DFT results

Task: estimate the PBEsol against the same mixture relaxed again result for LaSn2 [Cmmm] (compare: mixture).
Answer: formation energy with respect to competing phases (PBEsol) 15 meV atom⁻¹

Q: What does DFT (r2SCAN) give for WB4 [P63/mmc]?
A: The theoretical density is 9.13 g/cm^3, the E_hull (compound itself excluded from the hull) is 9 meV atom⁻¹, the atomization energy per atom is 6.77 eV atom⁻¹ and the electronic density of states at the Fermi level N(EF) is 0.09 per eV per atom.

Q: What does HSE06+D3 give for BeGeP2 [I-42d]?
A: The calculated smallest direct gap is 1.81 eV, the calculated band gap with SOC is 1.48 eV, the theoretical density is 3.56 g/cm^3 and the E_hull (compound itself excluded from the hull) is -38 meV atom⁻¹.

Q: What does r2SCAN+rVV10 give for Ca3PdCu [P21/m]?
A: The enthalpy of formation is -0.3 eV atom⁻¹.

Q: What does r2SCAN+rVV10 give for ordered HgSe0.5S0.5 [P-4m2]?
A: The degree of elongation of the equilibrium particle shape is 1, the equilibrium morphology flatness is 1.02, the proportion of the equilibrium particle surface occupied by the dominant facet type is 43 %, the area-averaged γ of the equilibrium crystal shape (ECS) is 0.29 J m⁻², the 5 nm particle formation energy is -0.145 eV atom⁻¹ and the equilibrium morphology sphericity is 0.92.

Task: estimate the hybrid DFT (HSE06) result for scandium tellurate [P321].
Answer: calculated smallest direct gap 5.07 eV

Q: What does r2SCAN+rVV10 give for BaCa2Br6 [P-31m]?
A: The theoretical density is 3.57 g/cm^3, the E_hull (compound itself excluded from the hull) is 39 meV atom⁻¹ and the atomization energy per atom is 4.07 eV atom⁻¹.

Task: estimate the DFT (r2SCAN) result for the (221) surface of LuPd3 [Pm-3m].
Answer: surface energy per unit area 1.7 J m⁻²

Q: What does DFT (r2SCAN) give for the (10-10) surface of wurtzite MgTe [P63mc]?
A: The surface energy per unit area is 0.3 J m⁻².

Q: What does DFT (r2SCAN) give for CaAlGe2 [P-3m1]?
A: The mean atomic volume is 22 A^3/atom.

Q: What does r2SCAN+rVV10 give for a (001)-oriented surface of γ-trititanium pentoxide [C2/c]?
A: The work function is 3.9 eV.

Task: estimate the DFT (r2SCAN) result for Ti5SiSb2 [I4/mcm].
Answer: degree of elongation of the equilibrium particle shape 1.07, equilibrium morphology flatness 1, proportion of the equilibrium particle surface occupied by the dominant facet type 29 %, area-averaged γ of the equilibrium crystal shape (ECS) 1.62 J m⁻², 5 nm particle formation energy -0.481 eV atom⁻¹ and equilibrium morphology sphericity 0.96